According to MVS, ZnNaAsO₄ [I4̄] has a m_e* of 0.45 m_0.

According to HSE06+D3(BJ), C₁₈H₈B₂N₄O₄ [P1̄] (under an applied pressure of 1 GPa) (remark: doubtful) has a directionally averaged hole effective mass (harmonic mean) of 1.062 m_0.

According to CHGNet 0.3.0 (machine-learned potential), Ti3Co3RuAl [C2221] has a volume per atom of 13.3 A^3/atom.

At the HSE06 level, 211 MAX phase AlTi₂C (-2% strain applied along the [0001] axis) shows a density of electronic states g(E) within roughly 0.2 eV on either side of the Fermi level of 0.241 states/eV per atom, a total energy per atom referenced to zero strain of 5.099 meV/atom and a uniaxial normal stress (compression negative) of -6.061 GPa.

At the LDA level, Pb3ZrTi2O9 [P4/mmm] (remark: doubtful: it includes the strain energy of another functional's geometry) shows a formation enthalpy of -2.58 eV atom⁻¹.

According to PBEsol, Fe₄V₃ [I4/mmm] (+2% biaxial strain parallel to (001)) (remark: doubtful) has a unit-cell parameter a of 2.935 Å, a c-axis lattice parameter of 19.31 Å, a mass density of 7.513 g/cm³, a nearest-neighbor distance averaged over all atoms of 2.467 Å, a shortest bond length from Fe to its first coordination sphere of 2.461 Å and a largest Fe–ligand distance in the first coordination shell of 2.935 Å.

At the OFR2 level, Cu₂Co₂MoTa₃ [P4mm] shows a density of electronic states g(E) within roughly 0.2 eV on either side of the Fermi level of 0.619 states/eV per atom, a spin polarisation near the Fermi level of 15.71 % and a maximum site-projected spin moment of 0.955 μ_B.

According to HSE06, Ni₄Pt₄RuFe [P4mm] (+0.75% biaxial strain parallel to (110)) has a calculated energy band gap of 0.00 eV.

At the MS2 level, FeRhCaAsP [Imm2] (shear strain of +2.25% between the [010] and [001] directions) shows a density of electronic states g(E) within roughly 0.2 eV on either side of the Fermi level of 0.400 states/eV per atom.

At the HSE06 level, Y2Cu2In [P4/mbm] (+2.4% uniaxial strain along [110], other dimensions held) shows a density of electronic states g(E) within roughly 0.2 eV on either side of the Fermi level of 0.658 states/eV per atom, a total energy per atom referenced to zero strain of 3.972 meV/atom and a uniaxial normal stress (compression negative) of 2.410 GPa.

According to r2SCAN, CrMgRbCl₆ [P312] has a net magnetic moment μ of 0.33 μB/atom.

According to PET-MAD-S 1.6 (machine-learned potential), Nb₂Hf₂B₃ [C2/m] has a compression modulus of 159 GPa.

According to vdW-DF-cx, Mo₃S₂Te₄ [P3m1] (under an applied pressure of 1.5 GPa) has a volume per atom of 22.6 A^3/atom.

According to HSE06, CdHf₃C [Cmcm] (remark: doubtful: it includes the strain energy of another functional's geometry) has a formation enthalpy of -0.50 eV atom⁻¹.

At the PET-OMAD-S (machine-learned potential) level, NiCoRu₆Mo₄ [Cm] shows a volume per atom of 13.5 A^3/atom.

According to SOGGA, MnFe6Ge6 [Immm] (remark: doubtful: it includes the strain energy of another functional's geometry) has a formation enthalpy of -0.19 eV atom⁻¹.